r2SCAN meta-GGA predicts that Cl substituting for Rh at the Σ3 (111)[1-10] symmetric tilt grain boundary in RhAl with the CsCl structure (most stable site, one solute atom per 0.61 nm²) has a shortest Cl–Al interatomic distance involving the solute of 2.52 angstrom, a shortest Cl–Rh interatomic distance involving the solute of 2.82 angstrom and a volume of the Voronoi polyhedron around the Cl solute of 16.3 Å3. r2SCAN meta-GGA gives Cl-for-Cu substitution at the (112)[1-10] symmetric tilt grain boundary in the θ phase CuAl2 (most stable site, one solute atom per 0.83 nm²) a shortest Cl–Al interatomic distance involving the solute of 2.27 angstrom, a Bader charge on the Cl solute atom of -1.10 e and a volume of the Voronoi polyhedron around the Cl solute of 18.4 Å3.